ordered InP0.5Sb0.5 [P3m1, trigonal], (11-20) surface, 6.7 Å thin film
functional: DFT-r2SCAN
calculated smallest direct gap: 1.331 eV

MgHfTiO5 [C2/m], (001) surface, 10.1 Å film
functional: DFT-PBEsol
electron affinity: 3.84 eV

Mo2W [I4/mmm, tetragonal], (110) surface, 11.1 Å thin film
functional: optB88-vdW
remark: doubtful: it includes the strain energy of another functional's geometry
surface energy: 3.18 J/m2

SnPb3Se2Te2 [C2/m], (100) surface, 7.2 Å film
functional: PET-OMat-S (machine-learned potential)
surface energy: 0.32 J/m2

hexagonal lithium antimonide, O_i^×, 24-atom supercell, Sb-rich conditions
functional: MACE-MPA-0 (machine-learned potential)
defect formation energy: -3.03 eV

ordered Ga0.25Al0.75As0.75Sb0.25 [Cm, monoclinic]
functional: DFT (LDA)
calculated band gap: 0.84 eV

NbO2 [C2/m], (100) surface, 18.5 Å film
functional: DFT-PBE
surface energy: 1.18 J/m2

HfZrTi2O8 [I-4]
functional: DFT-PBE
density: 6.243 g/cm³
mean distance to the nearest neighbour: 1.904 Å
lattice constant a: 4.986 Å
lattice constant c: 10.56 Å
mean distance from Ti to its 4 nearest neighbours: 1.855 Å

AlPdTiAs [Pmn21, orthorhombic], (100) surface, 3.6 Å thin film
functional: DFT-PBE
surface energy: 1.13 J/m2

Cu2SrSb2 [P4/nmm, tetragonal], V_Sb^× (5-fold site), 30-atom host supercell
functional: optB88-vdW
density of states within about 0.4 eV of the Fermi level: 0.283 states/eV per atom

NiAsP [Pca21, orthorhombic]
functional: DFT-r2SCAN
density of states within about 0.4 eV of the Fermi level: 0.189 states/eV per atom

CaNa2OF2 [P4/mmm, tetragonal], Cd_Na, sublattice concentration 1/8
functional: DFT-PBE
substitution energy: 2.33 eV

BiPdPt3Sb7 [R3, rhombohedral]
functional: MACE-MPA-0 (machine-learned potential)
volume: 23.9 Å³/atom

Mn2GaAlSn2 [P4mm]
functional: WC
density of states within about 0.4 eV of the Fermi level: 0.614 states/eV per atom
spin polarisation near the Fermi level: -13.94 %
largest spin moment on one atom: 2.827 μB

TaTiO4 [Cmmm, orthorhombic], Sb_Ta, biaxial ε∥ = -1% on (100) ≡ {110}_tet, doping level 1/4
functional: DFT-PBEsol
lattice constant a: 6.713 Å
lattice constant b: 6.680 Å
lattice constant c: 2.954 Å
mean distance from the doped site to its 6 nearest neighbours: 2.136 Å
change in volume per atom: 1.059 %

NiFeB2 [Pmc21, orthorhombic]
functional: PET-OMat-S (machine-learned potential)
volume: 7.9 Å³/atom